Computed values

Compound  System  Method  Remark  E_HOMO of the slab's top half (vs. vacuum level) [eV]  Local LUMO energy in the slab's upper half (vacuum level as zero) [eV]
AlN(10-10), with one OH on each top Al and one H on each top N, after replacing 1.1 OH per nm² by Cl  0.93 nm² cell  HSE06//r2SCAN+rVV10  the starting surface has a lower form  -7.87  -1.99